Calculated properties

| Crystal | Symmetry | Case | Theory | Remark | Formation enthalpy [eV/atom] | experiment |
|---|---|---|---|---|---|---|
| LaLuP2 | P4/mmm | - | hybrid DFT (HSE06) | - | -1.7 | - |
| CaGa2S2Se2 | Cccm | - | hybrid DFT (HSE06) | - | -1.2 | - |
| cubic SrF2 | Fm-3m | initially fluorite-type | DFT (LDA) | - | -4.2 | formation enthalpy = -4.18 eV/atom (298 K) |
| RuPdCuGa | Pmmm | - | DFT (LDA) | doubtful: it includes the strain energy of another functional's geometry | -0.2 | - |
| Rh5Ge3 | Cmmm | - | optB88-vdW | doubtful: it includes the strain energy of another functional's geometry | -0.3 | - |
| ordered HfS1.5Te0.5 | P3m1 | - | rVV10 | - | -1.4 | - |
| Sc2Pt3Al | R-3m | - | AM05 | - | -1.1 | - |
| Sc3TiGa2Co6 | Immm | - | DFT (r2SCAN) | - | -0.3 | - |
| CaCu4Cd | F-43m | - | PBEsol+D3(BJ) | - | -0.1 | - |
| HfAuSn | F-43m | - | optB88-vdW | - | -0.2 | - |
| CaGaGeH | P3m1 | - | DFT (PBEsol) | - | -0.5 | - |
| TiVCo2P2 | P-4m2 | - | r2SCAN+rVV10 | - | -0.8 | - |